Q: What does PBEsol give for alpha-LiFeO2-type LiInO₂?
A: The conduction-band effective mass is 0.29 m_0.

Q: What does TASK give for Al1 As1 Ga2 Sb2 in Imm2, orthorhombic (remark: doubtful)?
A: The conduction-band effective mass is 0.24 m_0.

Task: estimate the r2SCAN result for Cd3 S3 Se2 Zn2 in R3m, rhombohedral.
Answer: conduction-band effective mass 0.14 m_0

Task: estimate the r2SCAN+rVV10 result for Cd1 Cl6 Cs1 Rb1 Sn1 in R3, rhombohedral.
Answer: conduction-band effective mass 0.36 m_0